Computed values

With r2SCAN meta-GGA, we obtain for a vanadium substitutional on gallium in zinc-blende GaAs a distance between V and its nearest neighbor As in the 0 charge state of 2.46 Å, a displacement of V from the lattice site in charge state 0 of 0.08 Å, a distance between V and its nearest neighbor As in the -1 charge state of 2.47 Å and a displacement of V from the lattice site in charge state -1 of 0.08 Å.